Simulation summary

Crystal	Symmetry	expt.	Method	Result
cubic SnSe	P213	SnSe (Pnma): formation enthalpy -88.7 kJ/mol (298.15 K)	PBE	ΔE_f -0.23 eV/atom
rhombohedral La3Mg4Cd4	R-3m	-	r²SCAN	V/N 26.8 Å³ per atom
tetragonal CsSc2F7	I4/mcm	-	r²SCAN	calculated density 3.44 g cm⁻³; decomposition energy (negative if stable) 10 meV per atom; cohesive energy (E_coh) 5.53 eV/atom
cubic MnCuZnAl	F-43m	-	r²SCAN	site magnetic moment (max.) 3.74 μ_B; μ_0M_s 0.82 T; abs(P(E_F)) 30 %; energy of the lowest non-ferromagnetic order relative to the ferromagnetic state 124.1 meV per magnetic atom
tetragonal Sm5Mg4N7S4	P4/mmm	-	r2SCAN+rVV10	compression modulus 86 GPa
Y5Ni4	Immm	-	r²SCAN	net spin moment 0.05 μB/atom
tetragonal BaCrSi2O6	I4/mmm	-	r2SCAN+rVV10	site magnetic moment (max.) 2.74 μ_B; μ_0M_s 0.00 T; energy of the lowest non-ferromagnetic order relative to the ferromagnetic state -261 meV per magnetic atom
rhombohedral LiCrTi2O6	R3	-	r²SCAN	net spin moment 0.00 μB/atom